First-principles data

When a freestanding sheet of Sb₂SSeTe (biaxial in-plane strain ε = +4.5%) is calculated with HSE06@PBE (remark: doubtful), the E_vac − E_CBM is 4.62 eV.
When In5AlN6 (Cm) (+0.75% uniaxial strain along [100]) is calculated with PBEsol (remark: doubtful: the gap is so narrow that the bands may be crossed or inverted), the calculated energy band gap is 0.13 eV.
When rhombohedral Ni₃CoTiSi₁₀ (R3m, No. 160) is calculated with PET-OMat-S (machine-learned potential), the volume is 13.9 Å3/atom.
When hexagonal ZrHf₂Y (P-6m2, No. 187) is calculated with PBE (remark: doubtful: it includes the strain energy of another functional's geometry), the heat of formation is 0.09 eV atom⁻¹.
When orthorhombic GeSi₂ (Imma, No. 74) is calculated with PBE0@PBE, the calculated energy band gap is 1.62 eV.
We ran PET-OMat-S (machine-learned potential) on hexagonal TiSnO₄ (P6₃, No. 173) and found that its volume is 25.5 Å3/atom.
When cubic CdCsCl₃ (Pm-3m, No. 221) is calculated with LDA, the elastic Debye temperature θD is 230.6 K.
We ran r2SCAN+rVV10 on NbCoCu (Imma) and found that its electron spin polarization in an energy window around EF is 0.93 % and its largest atomic spin magnetic moment is 1.698 Bohr magnetons.
We ran PBEsol on InAlN2 (P3m1) (+3% uniaxial strain along [0001]) and found that its a is 3.290 Å, its lattice parameter c is 11.18 Å, its D_calc is 5.384 g/cc, its mean nearest-neighbour (NN) spacing is 1.989 Å, its shortest Al nearest-neighbour distance is 1.893 Å and its longest center-to-vertex distance in the Al coordination polyhedron is 1.989 Å.
When tetragonal Hf₂PbBaO₆ (P4/mmm, No. 123) is calculated with PBEsol (remark: without LO-TO splitting), the ω_max(Γ) is 762 1/cm.
When cubic ordered Al₀.₇₅Ga₀.₂₅As (P-43m, No. 215) (-2.25% (111) biaxial strain, out-of-plane dimension fixed) is calculated with GW (G0W0 from PBEsol), the calculated minimum direct band gap is 1.692 eV. Measurements on unstrained Al0.75Ga0.25As (alloy, F-43m) find a smallest direct gap of 2.42 eV (300 K, Schottky barrier photoresponse).
We ran SevenNet-l3i5 (machine-learned potential) on monoclinic Zn₂CaO₃ (C2, No. 5) and found that its lowest optical phonon frequency at Γ (imaginary shown as negative) is 105.9 1/cm.